First-principles data

DFT-r2SCAN gives a substitutional chromium impurity at the niobium site in rock-salt niobium carbide (1 out of 16) (remark: doubtful) a net spin moment of the cell of 1.274 μB. DFT-HSE06 predicts that Ag4In (space group I4/m) has a density of states within about 0.4 eV of the Fermi level of 0.244 states/eV per atom. PET-OMAD-S (machine-learned potential) predicts that the (11-20) MgHfAs<sub>2</sub> surface (space group #160) (5.7 Å thick) has a surface energy of 1.17 J/m2. DFT-HSE06 gives the (001) titanium diselenide surface (space group #227) (10.0 Å thick) an electron affinity of 5.34 eV. DFT-PBEsol gives Hf15Te10Br2 (space group Cm) (close pair) (remark: doubtful) an interaction energy of the pair (negative for attraction) of 0.038 eV. WC gives the (100) IrPdGe surface (space group #129) (5.8 Å thick) a density of states within about 0.2 eV of the Fermi level of 0.751 states/eV per atom. DFT-HSE06 predicts that Ta<sub>3</sub>RuSe<sub>8</sub> (space group #8) has a density of states within about 0.4 eV of the Fermi level of 0.345 states/eV per atom. DFT-r2SCAN gives the (11-20) Ta<sub>2</sub>VC<sub>2</sub> surface (space group #166) (7.7 Å thick) a work function of 3.51 eV. OFR2 predicts that a neutral oxygen self-interstitial in FeBiO<sub>4</sub> (space group #65) (24-atom host supercell, chemical potentials taken from the elemental phases) (remark: doubtful: it includes the strain energy of another functional's geometry) has a formation energy of -0.14 eV. DFT-HSE06 gives La2GaTe (space group Cmcm) a density of states within about 0.2 eV of the Fermi level of 0.525 states/eV per atom. DFT-PBEsol gives the (110) NbCuAl surface (space group #107) (4.1 Å thick) a density of states within about 0.2 eV of the Fermi level of 0.908 states/eV per atom. DFT-HSE06 gives a neutral hafnium-on-zirconium antisite defect in Y<sub>2</sub>HfZrN<sub>4</sub> (space group #10) (64-atom host supercell, chemical potentials taken from the elemental phases) (remark: doubtful: it includes the strain energy of another functional's geometry) a formation energy of 0.03 eV. DFT-r2SCAN gives a neutral cadmium-on-mercury antisite defect in Cd<sub>2</sub>HgSeTe<sub>2</sub> (space group #8) (cell size N<sub>atoms</sub> = 36) a theoretical widest gap near the Fermi level of 0.535 eV and a theoretical gap between filled and empty levels of 0.535 eV. DFT-r2SCAN predicts that InGa3As3Sb (space group Pm) has a lattice constant a of 6.860 Å, a lattice constant b of 4.158 Å and a lattice constant c of 7.206 Å. r2SCAN+D3(BJ) predicts that a sheet of BiSbSeTe<sub>2</sub> (space group #166) (1 layer thick) has a cleavage energy of 0.32 J/m2. SevenNet-0 (machine-learned potential) gives the (10-10) NbMoCo<sub>4</sub> surface (space group #164) (8.1 Å thick) a surface energy of 2.23 J/m2. r2SCAN+D3(BJ) gives TiVRuSn (space group #216) a volume of 15.7 Å³/atom. r2SCAN+D3(BJ) predicts that PtInF6 (space group C2/m) has a lattice constant a of 5.329 Å, a lattice constant b of 8.177 Å, a lattice constant c of 5.296 Å, a density of 6.298 g/cm³, a mean distance to the nearest neighbour of 2.006 Å and a mean distance from Pt to its 6 nearest neighbours of 2.059 Å. DFT-r2SCAN gives a neutral Si vacancy (5-fold site) in Ca2Pt4SnSi3 (space group P-4m2) (30-atom cell, from the pure elements) a formation energy of 2.20 eV. r2SCAN+D3(BJ) predicts that a substitutional phosphorus impurity at the tellurium site (site 1 of 2) in SnPtS<sub>3</sub>Te (space group #8) (1 out of 4) has a lattice constant a of 24.92 Å, a lattice constant b of 3.615 Å, a lattice constant c of 6.386 Å, a mean distance from the doped site to its 3 nearest neighbours of 2.402 Å and a change in volume per atom of -2.349 %. Experimentally, ZnSe (F-43m) has a band gap of 2.67 eV (cubic, 300 K). DFT-HSE06 predicts that zinc-blende ZnSe (space group F-43m) has a theoretical widest gap near the Fermi level of 2.429 eV and a theoretical gap between filled and empty levels of 2.429 eV. DFT-PBEsol gives the (001) FeZn<sub>2</sub> surface (space group #141) (5.4 Å thick) a mean distance to the nearest neighbour of 2.544 Å, a distance between the film's outermost nuclei of 3.978 Å and a shortest distance between two atoms of 2.497 Å. DFT-PBEsol predicts that a substitutional lithium impurity at the gold site in Au<sub>2</sub>Ag<sub>7</sub>Sn<sub>3</sub> (space group #38) (1 out of 6) has a lattice constant a of 9.440 Å, a lattice constant b of 3.032 Å, a lattice constant c of 15.74 Å, a mean distance from the doped site to its 12 nearest neighbours of 2.979 Å and a change in volume per atom of -0.120 %. HISS gives Se substituting for Si in In2Si2O7 (space group C2/m) (1 in 6) a theoretical widest gap near the Fermi level of 4.653 eV and a theoretical gap between filled and empty levels of 4.653 eV. MACE-MPA-0 (machine-learned potential) gives a neutral aluminum monovacancy (site 2 of 4) in InAl<sub>2</sub>P<sub>3</sub> (space group #156) (48-atom host supercell, chemical potentials taken from the elemental phases) a formation energy of 3.95 eV. DFT-PBEsol gives the (110) surface of MgY2 (space group P4/mmm) (7.8 Å film) a theoretical band gap of 0.00 eV. HSE12s predicts that a substitutional lanthanum impurity at the strontium site in SrHgPb (space group #36) (1 out of 8) has a density of states within about 0.4 eV of the Fermi level of 0.293 states/eV per atom. DFT-r2SCAN predicts that Hf<sub>7</sub>ZrFe<sub>2</sub>Ni<sub>2</sub>As<sub>4</sub> (space group #8) has a formation energy of -0.72 eV/atom. DFT-PBEsol gives a neutral carbon-on-silicon antisite defect (next to 1 C) in SnSi<sub>4</sub>C<sub>2</sub>Ge<sub>3</sub> (space group #8) (cell size N<sub>atoms</sub> = 30) a density of states within about 0.4 eV of the Fermi level of 0.176 states/eV per atom. DFT-HSE06 gives a substitutional chromium impurity at the molybdenum site in La<sub>2</sub>MoO<sub>6</sub> (space group #14) (1 out of 4) a substitution energy of 3.77 eV. DFT-r2SCAN predicts that ZnHg<sub>7</sub>Se<sub>2</sub>Te<sub>4</sub>S<sub>2</sub> (space group #1) (remark: doubtful: it includes the strain energy of another functional's geometry) has an energy of mixing from Zn4SeTe2S and Hg4SeTe2S in the Cm structure of 1.806 meV/atom. DFT-PBEsol gives Hf<sub>4</sub>ZrC<sub>2</sub>N<sub>3</sub> (space group #12) an elastic Debye temperature of 570.1 K.